DFT results

We ran LAK on r2SCAN geometries on an O atom (bonded to 2 In and 1 Zn; 2.51 Å from the defect) at interstitial H (charge -1; as a hydroxyl; nearest metals Ga at 2.4 Å, Zn at 2.5 Å, Zn at 2.5 Å, In at 2.6 Å and In at 3.1 Å) in InGaZnO4 (amorphous, low density, 5.24 g/cm³) (remark: such values missed their lab check; a learned potential made the glass; metals trap two of the electrons, and in HSE06 such forms are almost never as stable as charge +1; includes a lasting rearrangement of the glass; the sign means little, as η is near 1) and found that its ¹⁷O quadrupole coupling constant (C_Q) is -3.24 MHz.